Calculated properties

formula & space group & functional & remark & result & lab value \\
\hline
LiCuS$_4$ (lithium copper sulfide) & Pna2$_1$ & r2SCAN & - & ΔH$_f$ -0.42 eV/atom & - \\
HfTiMoB2 & Amm2 & PBEsol, harmonic & - & lowest Γ-point optical phonon frequency (PBEsol, negative if imaginary) 160 1/cm; highest Γ-point phonon frequency without LO-TO splitting (PBEsol) 717 1/cm; min ω$_{ph}$(q) over cell-doubling q (PBEsol, < 0 if imaginary) 63 1/cm; most negative imaginary-mode wavenumber calculated with the PBEsol functional (0 if none) 0 1/cm; upper edge of the PBEsol phonon spectrum 733 1/cm; average phonon wavenumber in GGA-PBEsol 344 1/cm & - \\
TlSmS$_2$ (thallium samarium sulfide) & R$\bar{3}$m & HSE06 & 4f levels left out & computed minimum direct energy gap 3.04 eV & - \\
mercurous perrhenate & P2$_1$/c & G₀W₀@r2SCAN (with r2SCAN's spin-orbit coupling added) & - & computed direct bandgap E$_g$,dir (G0W0 with SOC) 4.54 eV; computed difference between the direct and fundamental band gaps (G0W0+SOC) 0.00 eV & - \\
intermetallic Lu$_7$Y$_2$Pd$_6$Cu & C2/m & a learned potential, on a structure that the potential relaxed and DFT didn't & - & equilibrium volume V$_0$ from ML force field relaxation only (no DFT relaxation) 22.06 Å³ per atom; energy of formation ΔE$_f$ from a machine-learned interatomic potential at the geometry optimized with that potential rather than DFT -0.750 eV/atom; MLIP energy above competing phases (MLIP-relaxed structure, no DFT relaxation) 18 meV/atom & - \\
CaBe$_2$As$_2$ (calcium beryllium arsenide) & P$\bar{3}$m1 & an independent-particle absorption spectrum (r2SCAN+rVV10, shifted to HSE06's gap) & - & high-frequency dielectric constant ε$_∞$ in the independent-particle approximation 8.89; spread of the absorption onset energy E$_{onset}$ between polarisations 0.34 eV; computed absorption onset relative to the band gap 1.21 eV & - \\
Sc$_2$ZrO$_5$ (scandium zirconium oxide) & Cmcm & r2SCAN & - & average volume per atom 13.5 Å³ per atom & - \\
Tl$_2$PtHfS$_4$ (thallium platinum hafnium sulfide) & I4/mcm & PBE & - & lightest principal electron mass 0.16 m_e; effective electron mass m$_n$* in the direction of largest mass 1.13 m_e; electron density-of-states effective mass 1.06 m_e; vertical energy gap from the conduction band edge to the next band up 0.52 eV; smallest vertical gap to the next band up among states near the conduction band edge 0.39 eV; hole effective mass in the lightest direction 0.55 m_e & - \\
Cs2CeBr6 & P-31m & HSE06 & - & computed minimum direct energy gap 2.66 eV & - \\
Bi(OH)F2 & Cc & r2SCAN & - & net magnetization 0.00 μ_B/atom & - \\
dithallium oxide & R$\bar{3}$m & r2SCAN+rVV10 & - & ΔH$_f$ -0.68 eV/atom & formation enthalpy = -178.7 kJ/mol (298 K) \\
MgAuIn & Pnma & r2SCAN & - & average volume per atom 20.6 Å³ per atom & - \\
Nb4NiSi & I422 & r2SCAN & - & ΔH$_f$ -0.44 eV/atom & - \\
sodium aluminum tetrafluoride & Pnc2 & r2SCAN & - & static k value 6.3 & - \\
Y5S4 & R-3m & r2SCAN & - & average volume per atom 22.8 Å³ per atom & - \\
dihafnium selenide & P6$_3$/mmc & r2SCAN+rVV10 & - & computed bandgap energy 0.00 eV & - \\